r2SCAN+U+rVV10 shifted to the HSE06 gap gives TlCeVCl6 in P-31c, no. 163 a long-wavelength refractive index of 1.72, an ε_inf of 2.95, a RI at 589 nm of 1.74, a double refraction at long wavelengths of 0.026, a birefringence Δn at 589 nm of 0.030 and an Abbe value of 42. r2SCAN shifted to the HSE06 gap gives LiAgZn2F6 in C2/c a long-wavelength refractive index of 1.46, an ε_inf of 2.13, a RI at 589 nm of 1.47, a double refraction at long wavelengths of 0.007, a birefringence Δn at 589 nm of 0.008 and an Abbe value of 58. r2SCAN+U shifted to the HSE06 gap predicts that ZnGa2VO6 in C2/c, no. 15 has a long-wavelength refractive index of 1.96, an ε_inf of 3.84, a RI at 589 nm of 2.01, a double refraction at long wavelengths of 0.189, a birefringence Δn at 589 nm of 0.221 and an Abbe value of 23. r2SCAN+rVV10 shifted to the HSE06 gap predicts that UO2Br2·3H2O in P21/c has a long-wavelength refractive index of 1.76, an ε_inf of 3.11, a RI at 589 nm of 1.82, a double refraction at long wavelengths of 0.021, a birefringence Δn at 589 nm of 0.044 and an Abbe value of 16. r2SCAN+U shifted to the HSE06 gap gives Ba3MnSb2O9 in C2/c, no. 15 a long-wavelength refractive index of 1.96, an ε_inf of 3.84, a RI at 589 nm of 2.00, a double refraction at long wavelengths of 0.013, a birefringence Δn at 589 nm of 0.015 and an Abbe value of 30. r2SCAN+U shifted to the HSE06 gap gives CuMgMn4O8 in P1 a long-wavelength refractive index of 2.25, an ε_inf of 5.08, a RI at 589 nm of 2.52, a double refraction at long wavelengths of 0.139, a birefringence Δn at 589 nm of 0.131 and a lowest photon energy with direct absorption coefficient α_dir ≥ 1 μm⁻¹ of 2.12 eV. r2SCAN+rVV10 shifted to the HSE06 gap gives RbYPo2 in R-3m, no. 166 a long-wavelength refractive index of 2.65, an ε_inf of 7.00, a RI at 589 nm of 3.14, a double refraction at long wavelengths of 0.183, a birefringence Δn at 589 nm of 0.442 and a lowest photon energy with direct absorption coefficient α_dir ≥ 1 μm⁻¹ of 2.49 eV. r2SCAN shifted to the HSE06 gap predicts that NaErWMoO8 in I-4, no. 82 has a long-wavelength refractive index of 2.06, an ε_inf of 4.26, a RI at 589 nm of 2.11, a double refraction at long wavelengths of 0.075, a birefringence Δn at 589 nm of 0.083 and an Abbe value of 30.